At the DFT-r2SCAN level, Zr₅AlSi₂N (Cmcm, #63) shows a heat of formation of -1.04 eV/atom. According to r2SCAN+rVV10, CdAlSbSe (Pmn2₁, #31) has a heat of formation of -0.51 eV/atom.